Task: estimate the r²SCAN result for Ca2Pd2Al (#43).
Answer: absolute value of the nuclear quadrupole coupling constant of palladium 174 MHz, highest zero-field quadrupole resonance frequency of the Pd nuclei 50.4 MHz, EFG tensor eigenvalue Vzz for Al -2.25 ×10²¹ V/m², EFG asymmetry (Al) 0.27, absolute value of the nuclear quadrupole coupling constant of aluminum 7.97 MHz and highest zero-field quadrupole resonance frequency of the Al nuclei 2.36 MHz

Task: estimate the r²SCAN result for ordered Cs0.5K1.5ZnSn (#6).
Answer: absolute value of the nuclear quadrupole coupling constant of zinc 38.2 MHz and highest zero-field quadrupole resonance frequency of the Zn nuclei 11.3 MHz

Q: What does r²SCAN give for Sr2Cu4GeAs3 (#115)?
A: The absolute value of the nuclear quadrupole coupling constant of germanium is 85.0 MHz and the highest zero-field quadrupole resonance frequency of the Ge nuclei is 14.2 MHz.

Task: estimate the r²SCAN result for TaNb2Au2 (I4/mmm).
Answer: absolute value of the nuclear quadrupole coupling constant of niobium 17.0 MHz and highest zero-field quadrupole resonance frequency of the Nb nuclei 2.83 MHz

Task: estimate the r2SCAN+rVV10 result for RbAgTcCl6 (#163).
Answer: absolute value of the nuclear quadrupole coupling constant of chlorine 28.5 MHz and highest zero-field quadrupole resonance frequency of the Cl nuclei 14.5 MHz

Task: estimate the r2SCAN+rVV10 result for K2AuTaS4 (Fddd).
Answer: absolute value of the nuclear quadrupole coupling constant of tantalum 371 MHz, highest zero-field quadrupole resonance frequency of the Ta nuclei 76.2 MHz, EFG tensor eigenvalue Vzz for S 8.18 ×10²¹ V/m², EFG asymmetry (S) 0.24, absolute value of the nuclear quadrupole coupling constant of sulfur 13.7 MHz and highest zero-field quadrupole resonance frequency of the S nuclei 6.93 MHz

Task: estimate the r2SCAN+rVV10 result for C11H12Cl2N2S2 (#43).
Answer: absolute value of the nuclear quadrupole coupling constant of sulfur 34.6 MHz, highest zero-field quadrupole resonance frequency of the S nuclei 19.5 MHz, EFG tensor eigenvalue Vzz for Cl 2.62 ×10²¹ V/m², EFG asymmetry (Cl) 0.47, absolute value of the nuclear quadrupole coupling constant of chlorine 5.17 MHz and highest zero-field quadrupole resonance frequency of the Cl nuclei 2.68 MHz

Task: estimate the r²SCAN result for Ti2CrIr2AgAl2 (#115).
Answer: absolute value of the nuclear quadrupole coupling constant of aluminum 2.23 MHz and highest zero-field quadrupole resonance frequency of the Al nuclei 0.620 MHz